Computed values

crystal  symmetry  theory  remark  result
KFeCl<sub>4</sub> (potassium tetrachloridoferrate(III))  Pnna, No. 52  r²SCAN+U+rVV10  -  band gap pressure coefficient -69.7 meV/GPa; computed band gap volume deformation potential 0.98 eV; computed rate of change of the minimum vertical gap with the natural logarithm of volume 0.95 eV; normalized volume derivative of the magnetic moment, (V/M)(dM/dV) 0.03; hydrostatic bulk modulus 14.1 GPa
Zr<sub>3</sub>Au<sub>4</sub>Sn<sub>4</sub>  I-42m, No. 121  DFT (r2SCAN)  -  band gap pressure coefficient 8.7 meV/GPa; computed band gap volume deformation potential -0.89 eV; computed rate of change of the minimum vertical gap with the natural logarithm of volume -1.14 eV; hydrostatic bulk modulus 102 GPa
Pb<sub>2</sub>(BO<sub>3</sub>)F  P6<sub>3</sub>/m, No. 176  DFT (r2SCAN)  -  band gap pressure coefficient -14.7 meV/GPa; computed band gap volume deformation potential 0.48 eV; computed rate of change of the minimum vertical gap with the natural logarithm of volume 0.48 eV; hydrostatic bulk modulus 32.7 GPa
Ag<sub>2</sub>Zn(CO<sub>3</sub>)<sub>2</sub>  R-3, No. 148  DFT (r2SCAN)  -  band gap pressure coefficient 27.1 meV/GPa; computed band gap volume deformation potential -2.56 eV; computed rate of change of the minimum vertical gap with the natural logarithm of volume -1.74 eV; hydrostatic bulk modulus 94.5 GPa
Ce<sub>2</sub>AuP<sub>2</sub>O  P-1, No. 2  DFT (r2SCAN)  -  band gap pressure coefficient -33.8 meV/GPa; computed band gap volume deformation potential 2.76 eV; computed rate of change of the minimum vertical gap with the natural logarithm of volume 2.50 eV; normalized volume derivative of the magnetic moment, (V/M)(dM/dV) 0.23; hydrostatic bulk modulus 81.7 GPa
Ag2MnGeS4  I-4  DFT (r2SCAN)  -  band gap pressure coefficient 25.6 meV/GPa; computed band gap volume deformation potential -1.57 eV; computed rate of change of the minimum vertical gap with the natural logarithm of volume -1.56 eV; normalized volume derivative of the magnetic moment, (V/M)(dM/dV) 0.08; hydrostatic bulk modulus 61.6 GPa
ordered SrSe<sub>0.5</sub>S<sub>0.5</sub>  P4/nmm, No. 129  r²SCAN+rVV10  -  band gap pressure coefficient -45.1 meV/GPa; computed band gap volume deformation potential 2.26 eV; computed rate of change of the minimum vertical gap with the natural logarithm of volume 2.26 eV; hydrostatic bulk modulus 50.1 GPa
Ag2FeSbO6  P21/c  r²SCAN+U  -  band gap pressure coefficient -2.7 meV/GPa; computed band gap volume deformation potential 0.44 eV; computed rate of change of the minimum vertical gap with the natural logarithm of volume 0.25 eV; normalized volume derivative of the magnetic moment, (V/M)(dM/dV) 0.10; hydrostatic bulk modulus 161 GPa
K2SmP2S7  C2  r²SCAN+rVV10  4f levels left out  band gap pressure coefficient 5.4 meV/GPa; computed band gap volume deformation potential -0.08 eV; computed rate of change of the minimum vertical gap with the natural logarithm of volume -0.20 eV; hydrostatic bulk modulus 15.1 GPa
C<sub>16</sub>H<sub>28</sub>Cl<sub>2</sub>N<sub>4</sub>PdS<sub>2</sub>  P-1, No. 2  r²SCAN+rVV10  -  band gap pressure coefficient -17.7 meV/GPa; computed band gap volume deformation potential 0.20 eV; computed rate of change of the minimum vertical gap with the natural logarithm of volume 0.05 eV; hydrostatic bulk modulus 11.1 GPa
sinkankasite MnAl(HPO<sub>4</sub>)<sub>2</sub>(OH)·6H<sub>2</sub>O  -  r²SCAN+U+rVV10  -  band gap pressure coefficient -5.9 meV/GPa; computed band gap volume deformation potential 0.25 eV; computed rate of change of the minimum vertical gap with the natural logarithm of volume 0.25 eV; normalized volume derivative of the magnetic moment, (V/M)(dM/dV) 0.00; hydrostatic bulk modulus 42.5 GPa
KCO  I4/mmm, No. 139  DFT (r2SCAN)  -  band gap pressure coefficient 134 meV/GPa; computed band gap volume deformation potential -4.75 eV; computed rate of change of the minimum vertical gap with the natural logarithm of volume -4.83 eV; hydrostatic bulk modulus 35.5 GPa
BaNiC<sub>2</sub>  Amm2, No. 38  DFT (r2SCAN)  -  band gap pressure coefficient 3.9 meV/GPa; computed band gap volume deformation potential -0.37 eV; computed rate of change of the minimum vertical gap with the natural logarithm of volume 0.53 eV; hydrostatic bulk modulus 94.3 GPa
SrCo(PO<sub>4</sub>)<sub>2</sub>  C2/m, No. 12  r²SCAN+U  -  band gap pressure coefficient -4.2 meV/GPa; computed band gap volume deformation potential 0.32 eV; normalized volume derivative of the magnetic moment, (V/M)(dM/dV) 1.54; hydrostatic bulk modulus 76.3 GPa
Na3YBr6  P21/c  r²SCAN+rVV10  -  band gap pressure coefficient -26.7 meV/GPa; computed band gap volume deformation potential 0.56 eV; computed rate of change of the minimum vertical gap with the natural logarithm of volume 0.68 eV; hydrostatic bulk modulus 21.0 GPa
EuMnOS  P6<sub>3</sub>mc, No. 186  DFT (r2SCAN)  -  band gap pressure coefficient -11.0 meV/GPa; computed band gap volume deformation potential 0.73 eV; computed rate of change of the minimum vertical gap with the natural logarithm of volume 0.61 eV; normalized volume derivative of the magnetic moment, (V/M)(dM/dV) 0.16; hydrostatic bulk modulus 66.4 GPa
BiScO<sub>3</sub> (bismuth scandium oxide)  C2/m, No. 12  DFT (r2SCAN)  -  band gap pressure coefficient -33.2 meV/GPa; computed band gap volume deformation potential 3.25 eV; computed rate of change of the minimum vertical gap with the natural logarithm of volume 3.73 eV; hydrostatic bulk modulus 97.9 GPa
TiMoTe<sub>3</sub>F  P3m1, No. 156  r²SCAN+rVV10  -  band gap pressure coefficient -26.1 meV/GPa; computed band gap volume deformation potential 0.91 eV; computed rate of change of the minimum vertical gap with the natural logarithm of volume -0.88 eV; normalized volume derivative of the magnetic moment, (V/M)(dM/dV) 0.27; hydrostatic bulk modulus 35.0 GPa
Sc<sub>3</sub>TaO<sub>7</sub>  Cmcm, No. 63  DFT (r2SCAN)  -  band gap pressure coefficient -13.8 meV/GPa; computed band gap volume deformation potential 2.58 eV; computed rate of change of the minimum vertical gap with the natural logarithm of volume 2.58 eV; hydrostatic bulk modulus 187 GPa
AlTaS<sub>4</sub>  P2/m, No. 10  r²SCAN+rVV10  -  band gap pressure coefficient -102 meV/GPa; computed band gap volume deformation potential 3.07 eV; computed rate of change of the minimum vertical gap with the natural logarithm of volume 3.07 eV; hydrostatic bulk modulus 29.9 GPa
C<sub>13</sub>H<sub>14</sub>BrN<sub>3</sub>O<sub>2</sub>  P-1, No. 2  r²SCAN+rVV10  -  band gap pressure coefficient -32.4 meV/GPa; computed band gap volume deformation potential 0.46 eV; computed rate of change of the minimum vertical gap with the natural logarithm of volume 0.14 eV; hydrostatic bulk modulus 14.2 GPa
CoRuAsO<sub>6</sub>  P-31c, No. 163  r²SCAN+U  -  band gap pressure coefficient -15.9 meV/GPa; computed band gap volume deformation potential 2.29 eV; computed rate of change of the minimum vertical gap with the natural logarithm of volume 2.39 eV; normalized volume derivative of the magnetic moment, (V/M)(dM/dV) 0.27; hydrostatic bulk modulus 145 GPa
SrThP<sub>2</sub>S<sub>8</sub>  P4<sub>2</sub>/mbc, No. 135  r²SCAN+rVV10  -  band gap pressure coefficient 14.0 meV/GPa; computed band gap volume deformation potential -0.47 eV; computed rate of change of the minimum vertical gap with the natural logarithm of volume -0.61 eV; hydrostatic bulk modulus 33.5 GPa
C<sub>18</sub>H<sub>22</sub>Br<sub>4</sub>Hg<sub>2</sub>S<sub>2</sub>  P-1, No. 2  r²SCAN+rVV10  -  band gap pressure coefficient -43.6 meV/GPa; computed band gap volume deformation potential 0.56 eV; computed rate of change of the minimum vertical gap with the natural logarithm of volume 0.47 eV; hydrostatic bulk modulus 12.8 GPa